Computed values

HfSe4Te2Ti2 (C2/c)
functional: r2SCAN+D3(BJ)
density: 6.242 g/cm³
mean distance to the nearest neighbour: 2.618 Å
lattice constant a: 6.392 Å
lattice constant b: 11.04 Å
lattice constant c: 12.74 Å
β of the conventional cell: 90.74 °

Co3Cu2NiW2 (C2)
functional: DFT-r2SCAN
density: 12.71 g/cm³
mean distance to the nearest neighbour: 2.354 Å
lattice constant a: 6.127 Å
lattice constant b: 6.812 Å
lattice constant c: 4.597 Å
β of the conventional cell: 96.14 °

PdPtSi4 (Fdd2)
functional: DFT-r2SCAN
density: 7.193 g/cm³
mean distance to the nearest neighbour: 2.394 Å
lattice constant a: 11.37 Å
lattice constant b: 12.00 Å
lattice constant c: 5.600 Å
mean distance from Pt to its 8 nearest neighbours: 2.552 Å

Ca3Ag3As2P (P-62m)
functional: DFT-r2SCAN
density: 5.504 g/cm³
mean distance to the nearest neighbour: 2.809 Å
lattice constant a: 7.157 Å
lattice constant c: 4.249 Å
mean distance from As to its 9 nearest neighbours: 2.944 Å
mean distance from P to its 9 nearest neighbours: 2.808 Å

Zr2Sn2FeNi (P4212)
functional: DFT-PBEsol
density: 8.530 g/cm³
mean distance to the nearest neighbour: 2.571 Å
lattice constant a: 6.498 Å
lattice constant c: 4.927 Å
mean distance from Ni to its nearest neighbour: 2.304 Å

Ba3Nb2SnO9 (P-3m1)
functional: DFT-r2SCAN
density: 6.824 g/cm³
mean distance to the nearest neighbour: 2.220 Å
lattice constant a: 5.826 Å
lattice constant c: 7.123 Å
mean distance from Sn to its 6 nearest neighbours: 2.071 Å
mean distance from Nb to its 6 nearest neighbours: 2.053 Å

La2Ni3PdAu3 (Cm)
functional: DFT-r2SCAN
density: 11.78 g/cm³
mean distance to the nearest neighbour: 2.726 Å
lattice constant a: 9.124 Å
lattice constant b: 5.288 Å
lattice constant c: 8.074 Å
β of the conventional cell: 123.6 °

HfZrN2 (P321)
functional: DFT-r2SCAN
density: 9.572 g/cm³
mean distance to the nearest neighbour: 2.204 Å
lattice constant a: 5.428 Å
lattice constant c: 6.073 Å
mean distance from Zr to its 3 nearest neighbours: 2.235 Å
mean distance from Hf to its 3 nearest neighbours: 2.203 Å

Co6CuNi3Ru6 (Fmm2)
functional: DFT-PBEsol
density: 10.69 g/cm³
mean distance to the nearest neighbour: 2.492 Å
lattice constant a: 8.210 Å
lattice constant b: 10.24 Å
lattice constant c: 8.868 Å
mean distance from Cu to its 12 nearest neighbours: 2.563 Å

ordered IrBiTe0.25S0.75 (R3)
functional: DFT-HSE06
density: 12.40 g/cm³
mean distance to the nearest neighbour: 2.541 Å
lattice constant a: 8.916 Å
lattice constant c: 10.67 Å
mean distance from Te to its 4 nearest neighbours: 2.635 Å
mean distance from S to its 4 nearest neighbours: 2.528 Å

PZO (R3c)
functional: DFT-HSE06
density: 7.878 g/cm³
lattice constant a: 5.881 Å
lattice constant c: 14.63 Å
mean distance from Zr to its 6 nearest neighbours: 2.108 Å
experiment: PbZrO3 (Pbam): density 8.3 g/cm³

ordered Sr2Mo0.5W0.5O4 (Cmmm)
functional: DFT-r2SCAN
density: 6.267 g/cm³
mean distance to the nearest neighbour: 2.125 Å
lattice constant a: 5.612 Å
lattice constant b: 12.77 Å
lattice constant c: 5.606 Å
mean distance from Mo to its 6 nearest neighbours: 2.061 Å

Co20FeMnNi2 (Amm2)
functional: DFT-PBEsol
remark: doubtful
density: 9.381 g/cm³
mean distance to the nearest neighbour: 2.427 Å
lattice constant a: 11.89 Å
lattice constant b: 4.915 Å
lattice constant c: 8.520 Å
mean distance from Fe to its 12 nearest neighbours: 2.452 Å

V3Mo2Sn (Cmmm)
functional: DFT-r2SCAN
density: 8.459 g/cm³
mean distance to the nearest neighbour: 2.647 Å
lattice constant a: 4.367 Å
lattice constant b: 12.95 Å
lattice constant c: 3.216 Å
mean distance from Mo to its 8 nearest neighbours: 2.680 Å

PbPt3SbZn (Amm2)
functional: DFT-r2SCAN
density: 13.73 g/cm³
mean distance to the nearest neighbour: 2.652 Å
lattice constant a: 5.530 Å
lattice constant b: 11.98 Å
lattice constant c: 7.158 Å
mean distance from Sb to its 6 nearest neighbours: 2.731 Å

Si2Te3 (P-31m)
functional: r2SCAN+rVV10
density: 5.145 g/cm³
mean distance to the nearest neighbour: 2.536 Å
lattice constant a: 6.795 Å
lattice constant c: 7.085 Å
mean distance from Si to its 4 nearest neighbours: 2.653 Å
experiment: Si2Te3 (P-31c): density 4.39 g/cm³